Calculated properties

| formula | space group | case | functional | remark | result | measured |
|---|---|---|---|---|---|---|
| Bi1 Fe1 O6 Sr1 Ti1 | R3 | - | TM | not the ground state | highest spin moment of any atom 0.902 μB | - |
| Al3 Cu2 | P3̄m1 | Sc replacing Al (6-fold site), 1 in 27 | r2SCAN+SOC | doubtful: it includes the strain energy of another functional's geometry | ΔE_sub 0.22 eV | - |
| C2 Ti1 V2 | - | thin film exposing the (112̄0) face, about 7 Å thick (on the ordered crystal's own axes) | PBEsol+DMFT | - | max. long-lived d moment (PM state) 0.436 μB; largest instantaneous d-electron local moment 1.897 μB; mass enhancement m*/m 1.287 | - |
| In4 O12 Sn3 | P1 | - | HSE06 | - | computed max. energy gap near EF 2.819 eV; computed energy of the lowest unoccupied state relative to the highest occupied state 2.819 eV | In4 O12 Sn3 (phase not stated): optical gap = 3.5 eV (film, 1e+21 carriers per cm³, 298 K, rough value, sputtered at room temperature, degenerate n-type, optical transmission) |
| fergusonite lanthanum orthoniobate | - | Ru replacing Nb, 12.5% Ru | r2SCAN+rVV10 | - | net magnetic moment of the simulation cell (spin only) 1 μB; highest spin moment of any atom 0.543 μB | - |
| C2 Hf3 N1 | P3̄m1 | (101̄0) facet, 5.6 Å film | vdW-DF3-opt2 | - | DOS within ~0.2 eV of EF 0.584 states/eV per atom | - |
| PbCdSn2Se4 | P-1 | neutral Pb-on-Se antisite (next to 2 Cd, 1 Pb and 3 Sn), 32-atom cell, from the pure elements | PET-MAD-S 1.6 (machine-learned potential) | - | formation energy 2.17 eV | - |
| Ca1 La2 O6 Zr1 | P2₁/c | - | HSE06 | - | computed band gap Eg 6.18 eV | - |
| YAlGe | I4/mmm | - | r²SCAN | - | DOS within ~0.4 eV of EF 0.391 states/eV per atom | - |
| Co2 Cr1 | Cmcm | (010) facet, 6.4 Å film | PBEsol | - | net magnetic moment μ 0.44 μB per atom | - |
| Au1 Fe3 O1 | Cmcm | B replacing O, 1 in 6 | PBEsol | - | ΔE_sub 1.54 eV | - |
| Bi1 Ga1 Hf2 Pt2 | I4̄2d | (110) facet, 4.5 Å film | HSE06 | - | computed band gap Eg 0.00 eV | - |